Task: estimate the r2SCAN result for La8PdAl2 (C2/m, #12).
Answer: Bader volume averaged over La sites 29.8 Å3, Bader volume averaged over Pd sites 32.7 Å3 and Bader volume averaged over Al sites 35.0 Å3

Q: What does r2SCAN give for Sc4InSnC2 (P-6m2, #187)?
A: The Bader volume averaged over Sc sites is 11.0 Å3, the Bader volume averaged over In sites is 33.8 Å3, the Bader volume averaged over Sn sites is 32.9 Å3 and the Bader volume averaged over C sites is 18.1 Å3.

Task: estimate the r2SCAN result for Ru2InSn (P4/mmm, #123).
Answer: Bader volume averaged over Ru sites 17.7 Å3, Bader volume averaged over In sites 15.0 Å3 and Bader volume averaged over Sn sites 15.0 Å3

Q: What does r2SCAN give for IrSb2 (P21/c)?
A: The Bader volume averaged over Ir sites is 21.6 Å3 and the Bader volume averaged over Sb sites is 22.8 Å3.